[RPBE] 2H-WS2, complex formed by a C-for-S substitution and a C-for-S substitution (C_S–C_S), 2H polytype at the experimental lattice, D3h defect in the -1 charge state: bond length C-C (at the defect) = 1.780 Å
[HSE06 at r2SCAN's lattice] wurtzite AlN in P6_3mc, complex formed by a C-for-N substitution and a C-for-N substitution (C_N–C_N), charge state +4, Cs symmetry: bond length C-C (at the defect) = 1.249 Å
[RPBE at r2SCAN's lattice] cubic diamond (C), complex formed by substitutional Si and interstitial C (Si_C–C_i), net charge +1, C1 with pseudo-Cs symmetry: bond length C-C (the shortest at the defect) = 1.303 Å
[PBEsol at r2SCAN's lattice] HfO2 in Pca2_1, complex formed by a C-for-O substitution and a C-for-O substitution (C_O–C_O), net charge +4, oxygen site of coordination number 4, defect symmetry C1: bond length C-C (at the defect) = 1.354 Å